[r2SCAN] Sc8GeP3Se4 (space group R-3m): heat of formation = -1.75 eV per atom
[r²SCAN+rVV10] C7H4O2SZn (space group C2/c): heat of formation = -0.33 eV per atom
[r²SCAN+rVV10] NbS2 (niobium disulfide) (space group Cmcm): heat of formation = -1.23 eV per atom [expt.: NbS2 (phase not stated): formation enthalpy -356 kJ/mol (298.15 K)]
[r2SCAN] Th2Zn (space group I4/mcm): heat of formation = -0.17 eV per atom
[r2SCAN] ZrTaFeRu (space group P4mm): heat of formation = -0.32 eV per atom
[r2SCAN] AuAsOSe (space group P21): heat of formation = -0.51 eV per atom
[r²SCAN+rVV10] C16H10HgN4S4 (space group C2): heat of formation = 0.06 eV per atom
[r2SCAN] Hf5MoFe4 (space group P4/mmm): heat of formation = -0.08 eV per atom
[r²SCAN+rVV10] Cs4SnCl6 (space group R-3c): heat of formation = -2.05 eV per atom
[r²SCAN+U] Er2Cu(SO4)2(TeO3)2 (space group P-1): heat of formation = -2.10 eV per atom
[r2SCAN] Ba2PuO6 (space group C2/m): heat of formation = -2.60 eV per atom
[r2SCAN] BaCuP2O7 (space group P-1): heat of formation = -2.44 eV per atom
[r²SCAN+rVV10] C14H16CdN10O8 (space group P-1): heat of formation = -0.38 eV per atom
[r²SCAN+rVV10] C31H16BF13N2 (space group P1): heat of formation = -0.52 eV per atom
[r²SCAN+rVV10] RbNaCdTe2 (space group I-4m2): heat of formation = -0.95 eV per atom
[r2SCAN] Ag2Cr2PS6 (space group C2/m): heat of formation = -0.55 eV per atom
[r2SCAN] TiNb14Cr (space group Cmmm): heat of formation = 0.04 eV per atom
[r2SCAN] YGa5Al (space group P4/mmm): heat of formation = -0.25 eV per atom
[r2SCAN] SrRuGa6 (space group P4/mmm): heat of formation = -0.35 eV per atom
[r²SCAN+rVV10] BaPt2P (space group I41/amd): heat of formation = -0.99 eV per atom
[r2SCAN] Pd5Au2Al (space group I4/mmm): heat of formation = -0.37 eV per atom
[r²SCAN+U] MgTi11O20 (space group Pm): heat of formation = -3.23 eV per atom
[r2SCAN] K2Ac2Zr3O10 (space group I4/mmm): heat of formation = -3.40 eV per atom
[r2SCAN] UCoB4 (space group Pbam): heat of formation = -0.51 eV per atom